C_Si near the 4H-SiC(0001)/Al2O3 interface, Si-face 4H-SiC (0001) with Al2O3, interface 1, site 1.0 Å inside the 4H-SiC bonded to 3 C atoms and 1 O atoms by TASK (remark: one site in one model; includes a wider rearrangement of the stack; not converged with the cell's size; an unsure charge correction; the same calculation in HSE06 missed its lab check) => transition level above valence band of 4H-SiC (0/-2) 2.24 eV
a Si vacancy with 4 N in place of 4 C beside it near the interface of nitrided SiO2 on the polar faces of 4H-SiC, 3.2 Å into the 4H-SiC from interface 1, the Si face, (0001), of 4H-SiC against nitrided SiO2 by HSE06 (remark: one site in one model; this method missed its lab check) => transition level above valence band of 4H-SiC (+2/0) 0.66 eV